Calculated properties

LaH2F in #191, uniaxial [11-20] strain of -1% | SevenNet-l3i5+D3(BJ) (machine-learned potential) | cell volume per atom: 16.4 A^3/atom